Computed values

Pt$_5$GaP [P4/mmm], r2SCAN-relaxed structure by LAK + Boltzmann transport with a constant mean free path (remark: the same calculation in r2SCAN missed its lab check; the lattice has imaginary phonons at 295 K in one or more functionals) => single-band carrier concentration at 295 K from the absolute value of the mean R$_H$ 1.10 ×10²² cm⁻³, carrier Hall mobility normalised to a mean free path of 1 nm at 295 K 1.54 cm²/Vs
Sc$_2$RuSi$_2$ [C2/m], relaxed using the r2SCAN functional, b the shortest axis and a the longest by r2SCAN with spin–orbit coupling + Boltzmann transport with a constant mean free path (remark: the same calculation in r2SCAN missed its lab check; so anisotropic that a polycrystal's value can lie far from the mean) => single-band carrier concentration at 295 K from the absolute value of the mean R$_H$ 3.34 ×10²² cm⁻³, carrier Hall mobility normalised to a mean free path of 1 nm at 295 K 0.634 cm²/Vs
ZrCuSiAs [P4/nmm], r2SCAN-relaxed structure by r2SCAN with spin–orbit coupling + Boltzmann transport with a constant mean free path (remark: the same calculation in r2SCAN missed its lab check; so anisotropic that a polycrystal's value can lie far from the mean) => single-band carrier concentration at 295 K from the absolute value of the mean R$_H$ 0.921 ×10²² cm⁻³, carrier Hall mobility normalised to a mean free path of 1 nm at 295 K 2.16 cm²/Vs
V$_3$CP [Cmcm], at the r2SCAN equilibrium geometry, lattice constants ordered a < c < b by PBEsol + Boltzmann transport with a constant mean free path (remark: the same calculation in r2SCAN missed its lab check; so anisotropic that a polycrystal's value can lie far from the mean) => single-band carrier concentration at 295 K from the absolute value of the mean R$_H$ 3.65 ×10²² cm⁻³, carrier Hall mobility normalised to a mean free path of 1 nm at 295 K 1.52 cm²/Vs
Nb$_5$GaSn$_2$ [I4/mcm], r2SCAN-relaxed structure by r2SCAN with spin–orbit coupling + Boltzmann transport with a constant mean free path (remark: the same calculation in r2SCAN missed its lab check) => single-band carrier concentration at 295 K from the absolute value of the mean R$_H$ 2.28 ×10²² cm⁻³, carrier Hall mobility normalised to a mean free path of 1 nm at 295 K 1.17 cm²/Vs
LaRh2P2 [P4/nmm], r2SCAN structure by r2SCAN + Boltzmann transport with a constant mean free path (remark: this method missed its lab check; so anisotropic that a polycrystal's value can lie far from the mean) => single-band carrier concentration at 295 K from the absolute value of the mean R$_H$ 1.34 ×10²² cm⁻³, carrier Hall mobility normalised to a mean free path of 1 nm at 295 K 2.47 cm²/Vs
Ca$_2$N [R-3m], r2SCAN-relaxed structure by HSE06 + Boltzmann transport with a constant mean free path (remark: the same calculation in r2SCAN missed its lab check; without dispersion, so weakly bound layers or chains may lie too far apart; so anisotropic that a polycrystal's value can lie far from the mean) => single-band carrier concentration at 295 K from the absolute value of the mean R$_H$ 2.05 ×10²² cm⁻³, carrier Hall mobility normalised to a mean free path of 1 nm at 295 K 0.932 cm²/Vs
HfCd [P4/nmm], r2SCAN-relaxed structure by HSE06 + Boltzmann transport with a constant mean free path (remark: the same calculation in r2SCAN missed its lab check) => single-band carrier concentration at 295 K from the absolute value of the mean R$_H$ 2.00 ×10²² cm⁻³, carrier Hall mobility normalised to a mean free path of 1 nm at 295 K 1.84 cm²/Vs
Li$_7$Sn$_2$ [Cmmm], after r2SCAN structural relaxation, unit cell with c < a < b by r2SCAN + Boltzmann transport with a constant mean free path (remark: this method missed its lab check; so anisotropic that a polycrystal's value can lie far from the mean) => single-band carrier concentration at 295 K from the absolute value of the mean R$_H$ 0.560 ×10²² cm⁻³, carrier Hall mobility normalised to a mean free path of 1 nm at 295 K 2.25 cm²/Vs
TaIr [Pmma], r2SCAN structure, axes b < c < a by HSE06 + Boltzmann transport with a constant mean free path (remark: the same calculation in r2SCAN missed its lab check) => single-band carrier concentration at 295 K from the absolute value of the mean R$_H$ 31.0 ×10²² cm⁻³, carrier Hall mobility normalised to a mean free path of 1 nm at 295 K 0.222 cm²/Vs
Re$_3$Ge$_7$ [Cmcm], r2SCAN-optimized geometry with lattice parameters a < b < c by r2SCAN + Boltzmann transport with a constant mean free path (remark: this method missed its lab check; so anisotropic that a polycrystal's value can lie far from the mean) => single-band carrier concentration at 295 K from the absolute value of the mean R$_H$ 0.391 ×10²² cm⁻³, carrier Hall mobility normalised to a mean free path of 1 nm at 295 K 2.14 cm²/Vs
Ta$_3$Ga$_2$ [P4/mbm], r2SCAN-relaxed structure by LAK + Boltzmann transport with a constant mean free path (remark: the same calculation in r2SCAN missed its lab check; so anisotropic that a polycrystal's value can lie far from the mean) => single-band carrier concentration at 295 K from the absolute value of the mean R$_H$ 2.44 ×10²² cm⁻³, carrier Hall mobility normalised to a mean free path of 1 nm at 295 K 1.35 cm²/Vs
Rh$_3$P$_2$ [P-4m2], r2SCAN-relaxed structure by LAK + Boltzmann transport with a constant mean free path (remark: the same calculation in r2SCAN missed its lab check; the lattice has imaginary phonons at 295 K in one or more functionals) => single-band carrier concentration at 295 K from the absolute value of the mean R$_H$ 8.05 ×10²² cm⁻³, carrier Hall mobility normalised to a mean free path of 1 nm at 295 K 0.499 cm²/Vs
SrHgPb [P6$_3$mc], r2SCAN-relaxed structure by r2SCAN + Boltzmann transport with a constant mean free path (remark: this method missed its lab check) => single-band carrier concentration at 295 K from the absolute value of the mean R$_H$ 0.0818 ×10²² cm⁻³, carrier Hall mobility normalised to a mean free path of 1 nm at 295 K 8.71 cm²/Vs
Ta$_3$B$_2$ [P4/mbm], r2SCAN-relaxed structure by LAK + Boltzmann transport with a constant mean free path (remark: the same calculation in r2SCAN missed its lab check) => single-band carrier concentration at 295 K from the absolute value of the mean R$_H$ 2.11 ×10²² cm⁻³, carrier Hall mobility normalised to a mean free path of 1 nm at 295 K 1.92 cm²/Vs
ZrIn$_2$ [I4$_1$/amd], r2SCAN-relaxed structure by r2SCAN + Boltzmann transport with a constant mean free path (remark: this method missed its lab check) => single-band carrier concentration at 295 K from the absolute value of the mean R$_H$ 2.43 ×10²² cm⁻³, carrier Hall mobility normalised to a mean free path of 1 nm at 295 K 1.06 cm²/Vs
LaMg$_3$ [Fm-3m], r2SCAN-relaxed structure by LAK + Boltzmann transport with a constant mean free path (remark: the same calculation in r2SCAN missed its lab check) => single-band carrier concentration at 295 K from the absolute value of the mean R$_H$ 2.98 ×10²² cm⁻³, carrier Hall mobility normalised to a mean free path of 1 nm at 295 K 1.17 cm²/Vs
TaNiAs [Pnma], structure optimized with r2SCAN, axes chosen so that c > a > b by r2SCAN + Boltzmann transport with a constant mean free path (remark: this method missed its lab check; the bands' parts of the mean Hall coefficient nearly cancel, so unequal scattering could change even its sign) => single-band carrier concentration at 295 K from the absolute value of the mean R$_H$ 0.259 ×10²² cm⁻³, carrier Hall mobility normalised to a mean free path of 1 nm at 295 K 4.92 cm²/Vs
NbRuB [Pmma], relaxed using the r2SCAN functional, b the shortest axis and a the longest by PBEsol + Boltzmann transport with a constant mean free path (remark: the same calculation in r2SCAN missed its lab check; so anisotropic that a polycrystal's value can lie far from the mean) => single-band carrier concentration at 295 K from the absolute value of the mean R$_H$ 1.42 ×10²² cm⁻³, carrier Hall mobility normalised to a mean free path of 1 nm at 295 K 2.93 cm²/Vs
La$_5$B$_2$N$_6$ [C2/m], relaxed using the r2SCAN functional, b the shortest axis and a the longest by HSE06 + Boltzmann transport with a constant mean free path (remark: the same calculation in r2SCAN missed its lab check; so anisotropic that a polycrystal's value can lie far from the mean) => single-band carrier concentration at 295 K from the absolute value of the mean R$_H$ 0.244 ×10²² cm⁻³, carrier Hall mobility normalised to a mean free path of 1 nm at 295 K 3.70 cm²/Vs
β-LiPb [Pm-3m], r2SCAN structure by HSE06 + Boltzmann transport with a constant mean free path (remark: the same calculation in r2SCAN missed its lab check; the lattice has imaginary phonons at 295 K in one or more functionals) => single-band carrier concentration at 295 K from the absolute value of the mean R$_H$ 60.2 ×10²² cm⁻³, carrier Hall mobility normalised to a mean free path of 1 nm at 295 K 0.123 cm²/Vs
Li$_2$MgTl [Fm-3m], r2SCAN-relaxed structure by r2SCAN with spin–orbit coupling + Boltzmann transport with a constant mean free path (remark: the same calculation in r2SCAN missed its lab check) => single-band carrier concentration at 295 K from the absolute value of the mean R$_H$ 6.00 ×10²² cm⁻³, carrier Hall mobility normalised to a mean free path of 1 nm at 295 K 0.837 cm²/Vs
BaAlGe [P-6m2], r2SCAN-relaxed structure by LAK + Boltzmann transport with a constant mean free path (remark: the same calculation in r2SCAN missed its lab check; the lattice has imaginary phonons at 295 K in one or more functionals; so anisotropic that a polycrystal's value can lie far from the mean) => single-band carrier concentration at 295 K from the absolute value of the mean R$_H$ 4.79 ×10²² cm⁻³, carrier Hall mobility normalised to a mean free path of 1 nm at 295 K 0.561 cm²/Vs
Pt2Al [Pnma], r2SCAN structure, axes b < a < c by PBEsol + Boltzmann transport with a constant mean free path (remark: the same calculation in r2SCAN missed its lab check) => single-band carrier concentration at 295 K from the absolute value of the mean R$_H$ 5.61 ×10²² cm⁻³, carrier Hall mobility normalised to a mean free path of 1 nm at 295 K 0.702 cm²/Vs